Computed values

compound & functional & remark & result \\
\hline
amorphous Ti-doped HfO2 (24 cation % Ti) & r2SCAN+rVV10 & a learned potential made the glass & density ρ 8.225 g/cc; modulus of elasticity in tension 144 GPa; average cation coordination 6.30; average nearest-neighbor bond length 2.075 angstrom; ΔE_f -3.63 eV atom⁻¹ \\
amorphous zirconium silicon niobium oxide (Si/(Zr+Si+Nb) = 0.26, Nb/(Zr+Si+Nb) = 0.19) & r2SCAN with HSE06's shift & a learned potential made the glass & theoretical band gap energy by the Tauc method 4.47 eV; n(633 nm) 2.026 \\